Compound  Space group  Method  Remark  Result
AuSCl  P-1, triclinic  r2SCAN+rVV10  -  S–S nearest-neighbor distance 2.11 Å; Au–S nearest-neighbor distance 2.29 Å; Au–Cl nearest-neighbor distance 2.31 Å
Sr₅Cd₄In  P4/mmm, tetragonal  r2SCAN meta-GGA  -  Sr–Cd nearest-neighbor distance 3.49 Å; Sr–In nearest-neighbor distance 3.51 Å
BaMg₂Sn₂  P4/nmm, tetragonal  r2SCAN meta-GGA  -  electronic DOS at the Fermi energy 0.22 per eV per atom
Fe₅Pt₄Au  P4/mmm, tetragonal  r2SCAN meta-GGA  metallic, and in good metals electrons carry most of the heat  bulk modulus divided by modulus of rigidity 2.52; longitudinal sound velocity 4.59 km s⁻¹; speed of sound (transverse waves) 2.34 km s⁻¹; average acoustic velocity 2.62 km s⁻¹; T_D 323 K; theoretical minimum κ_L 0.88 W m⁻¹ K⁻¹
Mn₂FeSn  Imm2, orthorhombic  r2SCAN meta-GGA  -  resistivity–mean free path product along the worst axis 58.9 ×10⁻¹⁶ Ω m²
Tl₂TeI₂Br₄  I4/m, tetragonal  r2SCAN + SOC  -  r2SCAN+SOC band gap 1.84 eV
TiNiGa  P63/mmc  r2SCAN meta-GGA  -  volume scaling exponent of the magnetic moment 1.86; bulk modulus B 150 GPa
TiIrPdCu  F-43m, cubic  r2SCAN meta-GGA  -  electronic DOS at the Fermi energy 0.26 per eV per atom
LiCo(SO4)(OH)  P21/c  r2SCAN+U  -  average net Bader charge per Li atom 0.91 e; average net Bader charge per Co atom 1.46 e; average net Bader charge per H atom 0.60 e; average net Bader charge per S atom 4.09 e; average net Bader charge per O atom -1.41 e
Sb₃As  Pmm2, orthorhombic  r2SCAN+rVV10  -  Sb–As nearest-neighbor distance 2.72 Å; Sb–Sb nearest-neighbor distance 2.85 Å
Sc₈Ag₂Zn  C2/m, monoclinic  r2SCAN meta-GGA  metallic, and in good metals electrons carry most of the heat  bulk modulus divided by modulus of rigidity 1.85; longitudinal sound velocity 5.25 km s⁻¹; speed of sound (transverse waves) 2.94 km s⁻¹; average acoustic velocity 3.27 km s⁻¹; T_D 348 K; theoretical minimum κ_L 0.79 W m⁻¹ K⁻¹
Co₃Pd₃Pt₂  Cmmm, orthorhombic  r2SCAN meta-GGA  -  volume scaling exponent of the magnetic moment 0.21; bulk modulus B 200 GPa